DFT results

Compound; Case; Functional; Remark; Distance of the departing nitrogen atom from the attacked aluminum atom [Å]; Al–Br distance (attacked atom to the molecule's Br) [Å]; Distance of the transferred hydrogen atom from the molecule's bromine atom [Å]; d(N_leaving–H_transferred) [Å]
amorphous AlN; reaction Al-N + HBr → Al-Br + H-N of one molecule with one Al-N bond, at one 1.84 Å bond picked for a low transition state and for a low product, with the attacked Al bonded to 4 N, and the leaving N to 3 Al at angles of 104° and 120° to the bond, in the product; r²SCAN+rVV10; "a learned potential made the glass; other bonds change too; the molecule falls apart with no barrier; the attacked bond doesn't fully break"; 1.95; 2.99; 2.58; 1.03